DFT results

At the HISS level, P on Si's site near the interface of SiO2 on Si(001) (model 3) (within a-SiO2, 1.5 Å beyond interface 2, first shell of 4 O) (remark: one site in one model; one charge is only metastable; includes a wider rearrangement of the stack; the same calculation in HSE06 missed its lab check) shows a (+1/0) charge transition level above the Si VBM of 1.83 eV.
According to TASK, a Si vacancy with added 3 H near the interface of Si4O5N2 on Si(001) (3.4 Å into the Si from interface 1) (remark: one site in one model; one charge is only metastable; the same calculation in HSE06 missed its lab check) has a (+1/0) charge transition level above the Si VBM of -0.13 eV.